Simulation summary

rhombohedral Zn₂TiSnO₆ (R3) by rigid-ion Morse (force field) -> V/N 11 Å³ per atom